First-principles data

When the reaction RuO3* → RuO2* + O* on Ru/Si-terminated CsCl-type RuSi(110) is calculated with harmonic transition-state theory on rev-vdW-DF2 (remark: this method missed its lab check on barriers; the surface itself rearranges; only an estimate, as no saddle converged; a reactant or product has no intact minimum), the log10 of the reverse rate constant in s⁻¹ at 300 °C, per site at unit coverages is 3.6.

When Ta_Hf in baddeleyite-type HfO₂ (charge -1, spin 1, about C1 symmetry, nucleus: Hf with 7 O at 2.06 to 2.25 Å, 3.39 Å from the atom with the most spin) is calculated with HSE06 (remark: hardly checked against measurements for such a metal; the isotropic part lacks core polarization), the hafnium-177 hyperfine interaction tensor eigenvalue closest to zero is 6.21 MHz, the hafnium-177 hyperfine interaction tensor eigenvalue with the middle absolute value is 6.64 MHz and the ¹⁷⁷Hf principal hyperfine coupling constant (largest in magnitude) is 6.86 MHz.

We ran ωB97M-V//ωB97X-D3(BJ) on Br-atom loss on electron ionization of gaseous TaCl₃Br₂ (products: TaCl₃Br⁺ + Br + 2 e⁻) (remark: not checked against measurements) and found that its 0 K thermochemical threshold energy is 9.92 eV.

When Ta_Al in corundum (Al₂O₃) (ground-state structure at each charge state q) is calculated with HSE06 (remark: not checked against measurements), the change in defect formation energy at -1.5% volumetric strain under hydrostatic deformation, charge state +2, Fermi level at the VBM is 242 meV, the change in defect formation energy at +1.5% volumetric strain under hydrostatic deformation, charge state +2, Fermi level at the VBM is -235 meV, the ΔE_form (-2% biaxial strain, (001) plane, q = +2, EF at VBM) is 626 meV, the ΔE_form (+2% biaxial strain, (001) plane, q = +2, EF at VBM) is -162 meV, the change in defect formation energy at -1% strain under uniaxial stress along [100] for charge state +2, most favorable orientation, Fermi level at the VBM is 108 meV and the change in defect formation energy at +1% strain under uniaxial stress along [100] for charge state +2, most favorable orientation, Fermi level at the VBM is -30 meV.

When the gas-phase dissociative ionization e⁻ + Si(nPr)(OMe) → Si(OMe) + nPr⁺ (rearranged) + 2 e⁻ is calculated with CCSD(T)//ωB97X-D3(BJ) (remark: not checked against measurements), the 0 K thermochemical threshold energy is 10.27 eV.

We ran r2SCAN+rVV10 on SF₆/hydroxylated m-ZrO₂(1̄11), bridging OH density 4.5 nm⁻² (coverage 0.75 × 10¹⁴ cm⁻², molecular state) and found that its shortest F(adsorbate)-Zr(surface) bond length is 2.68 Å and its largest Δd(S-F) on adsorption is 0.023 Å.

When the aqueous-phase peracetic acid oxidation of the Ge-Si bond in a GeH(SiH₃)₂-SiH₃ cluster representing SiGe (concerted oxidation with 3 additional explicit waters, etchant concentration 1 mol L⁻¹) is calculated with ωB97M-V/SMD//B3LYP-D4 (remark: this method missed its lab check; the change with temperature is unreliable; ωB97M-V's barriers for Ge and SiGe are far above those from measured etch rates), the activation free energy at 80 °C (largest rise from the reactants or any earlier minimum) is 122.3 kJ/mol and the log10 of the Eyring rate constant per bond (s⁻¹) at 80 °C and 1 M etchant is -5.2.

When the I2 stacking fault on (0001) in BeO (space group P63mc) (under 3% compressive strain along the plane's normal, counting the work against that constant stress) is calculated with HSE06 on r2SCAN geometries (remark: not checked against measurements), the planar fault energy is 116 mJ/m².

When an isolated pair of neutral Be and Ag atoms (lowest electronic state found, relative to the separate atoms) is calculated with scalar-relativistic Hartree-Fock (remark: not checked against measurements), the E_int at R = 1.5 Å is 4.067 eV, the E_int at R = 1.6 Å is 2.606 eV, the E_int at R = 1.8 Å is 0.879 eV and the E_int at R = 2 Å is 0.052 eV.

We ran r²SCAN on a Ga atom (bonded to 4 O; 3.57 Å from the defect) at an O vacancy (charge 0; the missing O was bonded to 3 Ga; nearest metals Ga at 1.1 Å, Ga at 1.7 Å, Ga at 2.6 Å, Ga at 3.1 Å and Ga at 3.5 Å) in a-Ga₂O₃ (remark: such values missed their lab check; a learned potential made the glass) and found that its ⁷¹Ga quadrupolar coupling constant C_Q is 17.3 MHz and its EFG asymmetry parameter η is 0.54.

We ran r²SCAN on a free-standing 1.84 nm thick (111) film of CoSi2 (space group Fm-3m) (18 atomic layers, both faces Si-terminated and cut 0.77 Å above the next Co layer, 300 K, current along [1-21]) (remark: not checked against measurements) and found that its ballistic conductance per unit width for a Fermi level shift of -0.2 eV is 19.4 G₀/nm, its ballistic conductance per unit width for a Fermi level shift of -0.1 eV is 19.6 G₀/nm, its ballistic conductance per unit width for a Fermi level shift of +0.1 eV is 18.5 G₀/nm and its ballistic conductance per unit width for a Fermi level shift of +0.2 eV is 15.7 G₀/nm.

When BBB(ads) → B2(ads) + B(ads) on Si-terminated IrSi(011) (axes b < a < c) is calculated with optB88-vdW//rev-vdW-DF2 (remark: not checked against measurements), the reaction energy at infinite separation of the adsorbed species is 0.30 eV.

We ran ωB97M-V/SMD//B3LYP-D4 on the wet-etch reaction in which aqueous F⁻ breaks the Si-H bond of a SiH(GeH₃)₂-H cluster modeling SiGe (plus 3 explicit H2O, etchant conc. 1 M, proceeding associatively) (remark: this method missed its lab check; the change with temperature is unreliable) and found that its activation free energy at 80 °C (largest rise from the reactants or any earlier minimum) is 132.7 kJ/mol and its log10 of the Eyring rate constant per bond (s⁻¹) at 80 °C and 1 M etchant is -6.8.

We ran optB86b-vdW on r2SCAN geometries on Li_Ta in TiTaN₂ (space group I4₁/amd, tetragonal) (ordered phase of the alloy) (remark: not checked against measurements) and found that its E_sol(Li), μ_Li = E_bulk(Li), μ_Ta = E_bulk(Ta) is -0.88 eV.

We ran r2SCAN ΔSCF on r2SCAN+rVV10 geometries on a C atom (in C3H7Si; bonded to 2 H and 2 C) of reacted Si(nPr)Cl3 (split into C3H7Si (on Mo) and 3 × Cl (on Mo)) on bare (110)-oriented molybdenum surface (areal coverage of 0.89 per square nanometer) (remark: its lab check passed, but had no case like this; other products may be lower; a charge-transfer final state, so the main line may lie higher) and found that its C 1s binding energy (referenced to the Fermi level, calibrated to one measured line) is 284.69 eV.

When interstitial H near the interface of Al2O3 on GaN(0001) (2.0 Å into the amorphous Al2O3 from interface 2, the N face, (000-1), of GaN against Al2O3, bonded to 1 O at charge +1, bonded to 2 Al at charge -1) is calculated with HSE06 (remark: one site in one model; a metastable level; its depth differs with its charge; this method missed its lab check), the ε(0/-1) − E_VBM, GaN is 1.03 eV, the E_CBM(GaN) − ε(0/-1) is 2.18 eV, the (0/-1) charge transition level above the VBM of amorphous Al₂O₃ is 2.26 eV and the trap depth below the conduction band of amorphous Al₂O₃, 0/-1 transition is 3.18 eV.

We ran LDA on TiO₂ in its rutile form ((110) film clamped to the lattice of SnO2, space group Ima2) (remark: not checked against measurements) and found that its strain energy relative to the unstrained cell is 325.3 meV per formula unit, its average in-plane stress σ_avg (> 0 for tension) is 19.1 GPa, its in-plane strain εa imposed through the basal lattice constant (tensile > 0) is 3.80 % and its in-plane strain imposed via lattice parameter c (positive = tensile) is 9.34 %.

When the reaction of [Ca(H₂O)₈]²⁺ with C₅H₇O₂⁻ in water to give [Ca(C₅H₇O₂)(H₂O)₅]⁺ and 3 H₂O (ligand, in any protonation state: acetylacetonate) is calculated with PBE0-D3(BJ)/SMD//B3LYP-D4 with 12 explicit outer waters (remark: the same calculation in ωB97M-V/SMD missed its lab check; the method's mean absolute error on like measurements is 2.2 log units), the log₁₀ K_bind (25 °C) is 9.2.

When the clean GaN(101̄0) surface after uptake of 2.0 F atoms/nm² (A = 0.99 nm² per surface cell) is calculated with RPBE//r2SCAN+rVV10, the vacuum potential energy step change from the unmodified surface, relative to the deep-slab potential is 1.28 eV.

When the dissociation of gaseous SnF into Sn and F atoms is calculated with r2SCAN-D4//ωB97X-D3(BJ) (remark: not checked against measurements; an atom's spin-orbit lowering may be too small), the BDE(0 K) is 4.98 eV.

When an O vacancy near the interface of amorphous HfO2 on amorphous SiO2 (1.5 Å into the amorphous SiO2 from interface 1, total charge 0, reaction: the O vacancy + H2 → 2 H on its cations) is calculated with HISS (remark: one path at one site in one model; the H2 is bound to the site; not checked against measurements), the forward energy barrier is 0.17 eV, the reverse barrier is 0.93 eV and the reaction energy (negative = exothermic) is -0.76 eV.

When the (Al_Mg + Hᵢ) complex in MgO (ground-state structure at each charge state q) is calculated with r²SCAN (remark: the pair may not be bound; not checked against measurements), the algebraically smallest eigenvalue of Pij, the elastic dipole tensor, in the +2 charge state with EF at the valence-band edge (positive if the crystal expands) is -0.9 eV, the elastic dipole tensor, middle principal component, q = +2, EF at VBM, positive if the defect expands the lattice is 5.4 eV and the maximum eigenvalue of the elastic dipole tensor Pij for q = +2 and EF = E_VBM (positive = expansive) is 5.4 eV.

We ran transition-state theory on rev-vdW-DF2//r2SCAN+rVV10 on the reaction SiH3CH3(g) → SiH2CH3* + H* (dissociative adsorption) at the two atoms of one dimer (bare Si and bare Si) on otherwise Br-covered Si(001)-2×1 (2.36 nm² cell) (remark: r2SCAN+rVV10 missed its lab check on barriers) and found that its log rate (base 10, s⁻¹ per free site) with the gas at 1 Torr as the initial state, at 400 °C is 3.9, its log rate (base 10, s⁻¹ per free site) with the gas at 1 Torr as the initial state, at 600 °C is 3.4, its log rate (base 10, s⁻¹ per free site) with the gas at 1 Torr as the initial state, at 800 °C is 3.1, its log rate (base 10, s⁻¹ per free site) with the gas at 1 Torr as the initial state, at 1000 °C is 2.9, its log10(k/s⁻¹) from the adsorbed state at 400 °C is 10.3 and its log10(k/s⁻¹) from the adsorbed state at 600 °C is 10.8.

When the reaction N-H* + MoO2(acac)2 → N-MoO(OH)(acac)2* (MoO2(acac)2 = bis(acetylacetonato)dioxomolybdenum) on AlN(0001) with a mixed 3:1 NH₂:NH₃ termination, one group on every top Al atom (slab cell with a surface area of 1.00 nm²) is calculated with rev-vdW-DF2//r2SCAN+rVV10 (remark: not checked against measurements; other bonds change too; the polar slab has an unscreened field), the reaction energy from the separated reactants to the adsorbed products, with the surface annealed is -0.44 eV.